Calculations on oxygen-site arsenic in ordered Hf₀.₅Zr₀.₅O₂ [P2₁] (ordered alloy, 2a site coordinated by 2 Zr, 1 Hf and 1 O at an average distance of 2.21 Å, under the growth conditions most favorable for this defect, Δμ_As = 0 eV and Δμ_O = -4.18 eV relative to the elemental phases) with r2SCAN with HSE06 band edges (remark: not checked against measurements) yield an energy of formation for net charge +3 with the electron chemical potential at the VBM of -3.13 eV, an energy of formation for net charge +2 with the electron chemical potential at the VBM of -0.47 eV, an energy of formation for net charge +1 with the electron chemical potential at the VBM of 2.00 eV, an energy of formation for net charge 0 with the electron chemical potential at the VBM of 5.12 eV, an energy of formation for net charge -1 with the electron chemical potential at the VBM of 8.41 eV and an energy of defect formation with the Fermi level at the gap centre of 4.85 eV.
With harmonic transition-state theory on r2SCAN+rVV10//rev-vdW-DF2, we obtain for the reaction Mo(acac)2* + O* → Mo(CH3C(O)CHC(CH2)O)(acac)* + OH* on Mo(321) (acac: acetylacetonate) (remark: the same calculation in rev-vdW-DF2 missed its lab check on barriers) a lg(kf/s⁻¹) at 200 °C, site-normalised, unit coverages of 2.8, a lg(kf/s⁻¹) at 300 °C, site-normalised, unit coverages of 4.6, a lg(kf/s⁻¹) at 400 °C, site-normalised, unit coverages of 5.8 and a log10 of the site-normalized backward rate constant in s⁻¹ at unit coverages, 300 °C of 3.4.
Calculations on a nitrogen–gallium divacancy (Vac_N–Vac_Ga) in GaN (gallium mononitride) (charge 0, atom: N with 3 Ga at 1.85 to 1.86 Å, 2.1 Å from the defect) with r2SCAN ΔSCF (remark: such values missed their lab check) yield a N 1s XPS chemical shift relative to the defect-free host of -1.56 eV, an initial-state component of the nitrogen 1s XPS chemical shift, referenced to the defect-free host of -1.55 eV and a final-state relaxation contribution to the N 1s BE shift from the perfect-lattice value of -0.01 eV.
Calculations on an N vacancy near the interface of Si3N4 on Si(001) (0.3 Å into the amorphous Si3N4 from interface 1, total charge +1, reaction: among the atoms of the N vacancy + H2, a step that breaks H-H and forms Si-H, Si-N and Si-H) with HISS (remark: one path at one site in one model; not checked against measurements) yield an EFS − EIS of -2.54 eV.